Computed values

With r2SCAN ΔSCF, we obtain for an O atom (neighbours Ga at 1.87 Å (which has 4 O), Ga at 1.93 Å (4 O), Ga at 1.95 Å (5 O); 2.26 Å from the defect) at an O vacancy (charge 0; the missing O was bonded to 1 In and 2 Ga; nearest metals Ga at 1.6 Å, Ga at 2.1 Å, In at 2.2 Å, Ga at 3.0 Å and Ga at 3.3 Å) in amorphous InGaO_x (In/Ga = 1/5) (remark: not checked against measurements; a learned potential made the glass) a XPS chemical shift ΔEb of the O 1s level relative to its mean in the defect-free film of 0.39 eV.
With r2SCAN ΔSCF, we obtain for an O atom (neighbours Zn at 1.89 Å (which has 4 O), Zn at 1.96 Å (4 O), Zn at 2.07 Å (5 O), In at 2.24 Å (6 O); 3.65 Å from the defect) at an O vacancy holding one H (charge -1; as H on metal; the missing O was bonded to 2 In and 2 Zn; nearest metals Zn at 1.8 Å, In at 2.3 Å, In at 2.4 Å, Zn at 2.7 Å and Zn at 3.6 Å) in amorphous InZnO_x (In/Zn = 1/5) (remark: not checked against measurements; a learned potential made the glass; it may ionize in a larger cell; metals trap two of the electrons, and in HSE06 such forms are almost never as stable as charge +1; without the cell's charged background, about 0.2 eV higher per unit of positive charge) a XPS chemical shift ΔEb of the O 1s level relative to its mean in the defect-free film of -0.49 eV.
Calculations on an O atom (bonded to 1 Al at 1.79 Å, 1 Ga at 1.80 Å and 1 In at 2.23 Å; 2.4 Å from the defect's centre; 0.4 Å into the amorphous InGaZnO4 from the interface) at an O vacancy (charge +2; 0.2 Å into the amorphous InGaZnO4 from the interface) in a stack of all-amorphous Al₂O₃-on-InGaZnO₄ stack with HSE06 ΔSCF (remark: atoms' shifts narrowly missed their lab check; one small model of the interface; includes a wider rearrangement of the stack; not converged with the cell's size) yield an oxygen 1s binding energy minus its average over the interior of the amorphous InGaZnO₄ lacking the defect of 0.87 eV.
Calculations on an O atom (neighbours Ga at 1.82 Å (which has 4 O), Ga at 1.91 Å (4 O), Zn at 1.99 Å (4 O); 3.55 Å from the defect) at interstitial H (charge -1; as H on metal; nearest metals Ga at 1.7 Å, In at 1.9 Å, Zn at 2.8 Å, Zn at 2.9 Å and Zn at 3.2 Å) in amorphous In-Ga-Zn-O (In:Ga:Zn = 1:1:2) with r2SCAN ΔSCF (remark: not checked against measurements; a learned potential made the glass; usually not the lowest form at this charge; without the cell's charged background, about 0.2 eV higher per unit of positive charge) yield a XPS chemical shift ΔEb of the O 1s level relative to its mean in the defect-free film of 0.27 eV.
With r2SCAN ΔSCF, we obtain for an O atom (neighbours Zn at 1.98 Å (which has 4 O), Zn at 2.00 Å (4 O), In at 2.10 Å (4 O), In at 2.39 Å (6 O)) in amorphous InZnO_x (In/Zn = 1/1) (defect-free, melt-quenched sample 6) (remark: not checked against measurements; a learned potential made the glass) a XPS chemical shift ΔEb of the O 1s level relative to its mean in the defect-free film of 0.41 eV.
Calculations on an O atom (bonded to 3 Hf at 2.04 to 2.09 Å; 3.0 Å from the defect's centre; 4.4 Å into the monoclinic HfO2(010) from the electrode's outer plane) at Si on Hf's site (2.0 Å into the monoclinic HfO2(010) from the electrode's outer plane) in a stack of monoclinic HfO₂(010) sandwiched between W(110) electrodes with 5.6 additional O atoms/nm² with r2SCAN ΔSCF (remark: atoms' shifts narrowly missed their lab check; one small model of the interface; includes a wider rearrangement of the stack) yield an O 1s core-level shift relative to the same atom in the defect-free structure of -0.71 eV.
Calculations on an O atom (in C6H17HfN2O; bonded to H and Hf, and to Zr of the surface) of the adsorbed product of the step O-Hf(NEtMe)3* + H2O → O-Hf(NEtMe)2(OH)* + HNEtMe (earlier: Hf(NEtMe)4 binds at O-H and loses NEtMe as HNEtMe) on OH-terminated m-ZrO₂(001) (7.5 bridging OH nm⁻²) (surface coverage 0.93 nm⁻²) with r2SCAN ΔSCF on r2SCAN+rVV10 geometries (remark: not checked against measurements; the product may have lower forms) yield an O 1s BE shift from O with 2 bonded H neighbors in H₂O vapor of -3.18 eV, an initial-state component of the O 1s binding energy shift with respect to O coordinated by 2 H atoms in gaseous H₂O of 0.13 eV and a screening contribution to the O 1s binding energy shift with respect to O bound to 2 H atoms in gaseous H₂O of -3.31 eV.
With PBEsol ΔSCF on HSE06 geometries, we obtain for an O atom (bonded to 1 H at 0.99 Å and 2 Al at 1.78 to 1.79 Å; bonded to the added H; 2.1 Å into the amorphous Al2O3 from the interface) at interstitial H (charge +1; 1.5 Å into the amorphous Al2O3 from the interface) in a stack of Al2O3 on Si(001) (remark: atoms' shifts narrowly missed their lab check; one small model of the interface) an O 1s core-level shift relative to the same atom in the defect-free structure of 3.65 eV, an O 1s core-level shift in the initial-state approximation, with respect to the same atom in the absence of the defect of 3.20 eV and a ΔEB^final(O 1s), screening term only, vs. the same atom without the defect of 0.45 eV.
Calculations on an O atom (neighbours Ga at 1.87 Å (which has 3 O), Zn at 1.91 Å (4 O), Zn at 1.96 Å (4 O); 2.74 Å from the defect) at an O vacancy holding one H (charge -1; as H on metal; the missing O was bonded to 2 Ga and 1 Zn; nearest metals Zn at 1.7 Å, Ga at 1.7 Å, Ga at 2.1 Å, Zn at 3.4 Å and Ga at 3.5 Å) in amorphous GaZnO_x (Ga/Zn = 1/1) with r2SCAN ΔSCF (remark: not checked against measurements; a learned potential made the glass; metals trap two of the electrons; without the cell's charged background, about 0.2 eV higher per unit of positive charge) yield a XPS chemical shift ΔEb of the O 1s level relative to its mean in the defect-free film of -0.82 eV.
With r2SCAN ΔSCF, we obtain for an O atom (neighbours Ga at 1.81 Å (which has 4 O), Ga at 1.83 Å (4 O), In at 2.26 Å (3 O); 2.77 Å from the defect) at an O vacancy with one H 2.5 Å away (charge -1; as H on metal; the missing O was bonded to 4 In; the metals nearest to the vacant site are In at 1.9 Å, In at 2.0 Å, In at 2.5 Å, In at 2.7 Å and Ga at 3.6 Å) in low-density a-InGaZnO₄ model with ρ = 5.53 g·cm⁻³ (remark: not checked against measurements; a learned potential made the glass; metals trap two of the electrons, and in HSE06 such forms are almost never as stable as charge +1; includes a lasting rearrangement of the glass; without the cell's charged background, about 0.2 eV higher per unit of positive charge) a XPS chemical shift ΔEb of the O 1s level relative to its mean in the defect-free film of 0.12 eV.
Calculations on an O atom (bonded to 1 H at 0.97 Å, 1 Al at 1.81 Å, 1 Ga at 2.13 Å and 1 Zn at 2.22 Å; bonded to the added H; 0.3 Å into the amorphous InGa3Zn2O8 from the interface) at interstitial H (charge +1; 0.9 Å into the amorphous InGa3Zn2O8 from the interface) in a stack of all-amorphous Al₂O₃-on-InGa₃Zn₂O₈ stack with r2SCAN ΔSCF on HSE06 geometries (remark: atoms' shifts narrowly missed their lab check; one small model of the interface) yield an O 1s core-level shift relative to the same atom in the defect-free structure of 2.16 eV.
With r2SCAN ΔSCF on HSE06 geometries, we obtain for an O atom (bonded to 1 H at 1.00 Å and 2 Ge at 1.85 to 1.93 Å; bonded to the added H; 1.7 Å into the amorphous GeO2 from the interface) at interstitial H (charge +1; 1.7 Å into the amorphous GeO2 from the interface) in a stack of GeO₂/Ge(001) (remark: atoms' shifts narrowly missed their lab check; one small model of the interface) an oxygen 1s binding energy minus its average over the interior of the amorphous GeO₂ lacking the defect of 1.95 eV.
Calculations on an O atom (bonded to 2 Si at 1.62 to 1.68 Å with an angle of 140°; 2.7 Å from the defect's centre; 0.3 Å into the Si from the interface) at a Si vacancy (charge -2; 2.9 Å into the Si from the interface) in a stack of SiO2 on Si(110) with r2SCAN ΔSCF on HSE06 geometries (remark: atoms' shifts narrowly missed their lab check; one small model of the interface; includes this model's interface dipole) yield an oxygen 1s binding energy minus its average over the interior of the amorphous SiO₂ lacking the defect of -1.75 eV.
With HSE06 ΔSCF on r2SCAN geometries, we obtain for an O atom (of a hydroxyl; neighbours In at 2.17 Å (which has 6 O), In at 2.19 Å (6 O), In at 2.34 Å (5 O); H at 0.992 Å; 0.99 Å from the defect) at interstitial H (charge -1; as a hydroxyl; nearest metals In at 2.5 Å, In at 2.6 Å, Ga at 2.6 Å, In at 2.6 Å and In at 2.8 Å) in amorphous In-Ga-Zn-O (In:Ga:Zn = 3:2:1) (remark: a learned potential made the glass; it may ionize in a larger cell; metals trap two of the electrons, and in HSE06 such forms are almost never as stable as charge +1; without the cell's charged background, about 0.2 eV higher per unit of positive charge) a XPS chemical shift ΔEb of the O 1s level relative to its mean in the defect-free film of 0.98 eV.
With LAK ΔSCF on r2SCAN geometries, we obtain for an O atom (neighbours In at 2.12 Å (which has 5 O), In at 2.16 Å (5 O), In at 2.20 Å (6 O), In at 2.24 Å (5 O); 2.73 Å from the defect) at an O vacancy holding one H (charge -1; as H on metal; the missing O was bonded to 4 In; nearest metals In at 2.1 Å, In at 2.1 Å, In at 2.5 Å, In at 2.6 Å and In at 2.8 Å) in amorphous In-Ga-Zn-O (In:Ga:Zn = 3:1:1) (remark: not checked against measurements; a learned potential made the glass; it may ionize in a larger cell; metals trap two of the electrons, and in HSE06 such forms are almost never as stable as charge +1; without the cell's charged background, about 0.2 eV higher per unit of positive charge) a XPS chemical shift ΔEb of the O 1s level relative to its mean in the defect-free film of -0.61 eV.
Calculations on an O atom (bonded to 1 Si at 1.58 Å and 1 Hf at 2.03 Å with an angle of 114°; 3.2 Å from the defect's centre; 0.3 Å into the amorphous SiO2 from the interface) at an O vacancy with 2 Al in place of 2 Hf beside it (charge 0; 1.3 Å into the monoclinic HfO2 from the interface) in a stack of m-phase HfO₂(001) on an amorphous SiO₂ layer with r2SCAN ΔSCF on HSE06 geometries (remark: atoms' shifts narrowly missed their lab check; one small model of the interface; includes this model's interface dipole) yield an O 1s core-level shift relative to the mean binding energy inside the defect-free monoclinic HfO₂ of 0.00 eV.